DFT results

Zn₅CdS₃Se₃ in Cm, No. 8, Li incorporated on the Zn sublattice (Li_{Zn}) (site 3 of 5), 1 in every 15 substituted by DFT (r2SCAN) → energy of substitution 0.37 eV
Sn₄SbP₂ in R-3m, No. 166, Bi incorporated on the Sn sublattice (Bi_{Sn}) (6-fold site), 1 in every 16 substituted by DFT (r2SCAN) → energy of substitution 0.14 eV
NiTa₃ in Pm-3n, No. 223, Hf incorporated on the Ta sublattice (Hf_{Ta}), 1 in every 24 substituted by PET-OMAD-S (machine-learned potential) → energy of substitution 0.09 eV
In3Ga3B2As8 in Pm, Zn substituting for In (site 1 of 3), 1 in 6 by DFT (LDA) (remark: doubtful: it includes the strain energy of another functional's geometry) → energy of substitution -0.04 eV
Hf₂Ba₃O₇ in I4/mmm, No. 139, Ca incorporated on the Ba sublattice (Ca_{Ba}) (9-fold site), 1 in every 6 substituted by hybrid DFT (HSE06) (remark: doubtful: it includes the strain energy of another functional's geometry) → energy of substitution 0.30 eV
NiRuTi₂Ge₂ in Pmn2₁, No. 31, In incorporated on the Ge sublattice (In_{Ge}) (next to 1 Ni, 3 Ru and 5 Ti), 1 in every 8 substituted by hybrid DFT (HSE06) → energy of substitution 2.29 eV
Sn₂In₃CoCa₃ in P-62m, No. 189, Cd incorporated on the Sn sublattice (Cd_{Sn}), 1 in every 6 substituted by PET-OMat-S (machine-learned potential) → energy of substitution 0.35 eV
PtPd4Ni4 in I4/mmm, Co substituting for Ni, 1 in 12 by DFT-PBEsol → energy of substitution -0.01 eV
Chevrel-phase Mo₃Te₄, Au incorporated on the Mo sublattice (Au_{Mo}), 1 in every 12 substituted by r2SCAN+SOC (remark: doubtful: it includes the strain energy of another functional's geometry) → energy of substitution 1.33 eV
BaLi₄As₂ in R-3m, No. 166, Si incorporated on the As sublattice (Si_{As}), 1 in every 14 substituted by hybrid DFT (HSE06) → energy of substitution 3.19 eV
InGaS3 in P61, P substituting for S (site 2 of 3), 1 in 18 by hybrid DFT (HSE06) → energy of substitution 2.19 eV
Al₂Au₈Mg in P-1, No. 2, Si incorporated on the Al sublattice (Si_{Al}), 1 in every 6 substituted by hybrid DFT (HSE06) (remark: doubtful) → energy of substitution 1.58 eV
NaGaGeO4 in I-4, Cd substituting for Ga, 1 in 5 by DFT-PBEsol → energy of substitution 4.52 eV
La3TiBi5 in P63/mcm, Sc substituting for La, 1 in 12 by PET-MAD-S 1.6 (machine-learned potential) → energy of substitution 1.36 eV
AgPt₂S₄ in I4₁/amd, No. 141, Cl incorporated on the S sublattice (Cl_{S}), 1 in every 16 substituted by rev-vdW-DF2 (remark: doubtful: it includes the strain energy of another functional's geometry) → energy of substitution 0.34 eV
Al₃NiTa₂ in R-3m, No. 166, In incorporated on the Al sublattice (In_{Al}), 1 in every 12 substituted by optB88-vdW (remark: doubtful: it includes the strain energy of another functional's geometry) → energy of substitution 1.72 eV
GaPd₆Ca₂ in C2/m, No. 12, In incorporated on the Pd sublattice (In_{Pd}) (11-fold site), 1 in every 24 substituted by hybrid DFT (HSE06) → energy of substitution -0.26 eV
Ti5Al2CN2 in R-3m, Bi substituting for Ti (next to 6 N), 1 in 20 by PET-MAD-S 1.6 (machine-learned potential) → energy of substitution 9.53 eV
ordered PbS₀.₅Se₀.₅ in Pmmm, No. 47, Cl incorporated on the Se sublattice (Cl_{Se}) (site 2 of 2), 1 in every 6 substituted by MACE-MPA-0 (machine-learned potential) → energy of substitution -0.55 eV
Al₄GaAg₃Ba₂ in C222, No. 21, La incorporated on the Ba sublattice (La_{Ba}), 1 in every 6 substituted by r2SCAN+D3(BJ) (remark: doubtful: it includes the strain energy of another functional's geometry) → energy of substitution -0.82 eV
indium disilicate in Fd-3m, No. 227, Ir incorporated on the In sublattice (Ir_{In}), 1 in every 8 substituted by vdW-DF3-opt1 (remark: doubtful: it includes the strain energy of another functional's geometry) → energy of substitution 3.74 eV
wolframite nickel(II) tungstate, Au incorporated on the Ni sublattice (Au_{Ni}), 1 in every 4 substituted by hybrid DFT (HSE06) (remark: not the ground state) → energy of substitution 5.26 eV
Cu2ZnGeTe4 in I-4, Br substituting for Te, 1 in 16 by r2SCAN+SOC (remark: doubtful: it includes the strain energy of another functional's geometry) → energy of substitution -0.03 eV
β-Al2TiO5 in Cmcm, Cr substituting for Ti, 1 in 6 by DFT-PBEsol → energy of substitution 3.99 eV
In₂ZnMg₆ in P-62m, No. 189, Cd incorporated on the Mg sublattice (Cd_{Mg}) (12-fold site), 1 in every 18 substituted by r2SCAN+SOC (remark: doubtful: it includes the strain energy of another functional's geometry) → energy of substitution 0.14 eV
LaMo6Se8 in R-3, Br substituting for Se (4-fold site), 1 in 16 by DFT (r2SCAN) → energy of substitution 0.12 eV
RbCl₂ in I4/mmm, No. 139, Se incorporated on the Cl sublattice (Se_{Cl}) (6-fold site), 1 in every 20 substituted by r2SCAN+rVV10 (remark: doubtful: the cell's symmetry or starting geometry may have kept it from a lower structure) → energy of substitution 2.48 eV
ordered Sr₀.₂₅Ca₀.₇₅Cu in P3m1, No. 156, Ni incorporated on the Cu sublattice (Ni_{Cu}) (site 2 of 4), 1 in every 16 substituted by DFT (r2SCAN) → energy of substitution 0.04 eV
Ru₂B₃ in P6₃/mmc, No. 194, Cl incorporated on the B sublattice (Cl_{B}) (6-fold site), 1 in every 24 substituted by hybrid DFT (HSE06) → energy of substitution 6.41 eV
MoTa₂Si₂C₅ in P3m1, No. 156, B incorporated on the Si sublattice (B_{Si}) (site 1 of 2), 1 in every 8 substituted by DFT-PBEsol → energy of substitution 1.91 eV
LaNiO3 in R-3c, Li substituting for Ni, 1 in 8 by DFT-PBEsol (remark: doubtful) → energy of substitution -1.61 eV
Co₅CrAs in P4/mmm, No. 123, Rh incorporated on the Co sublattice (Rh_{Co}) (12-fold site), 1 in every 20 substituted by MACE-MPA-0 (machine-learned potential) → energy of substitution -0.08 eV